Simulation summary

According to r²SCAN, LiBe₂AlP₂Se (space group P6₃) has a volumetric mass density of 2.83 g/cm³, an energy above the convex hull of competing phases of 87 meV per atom and a cohesive energy of 3.84 eV atom⁻¹.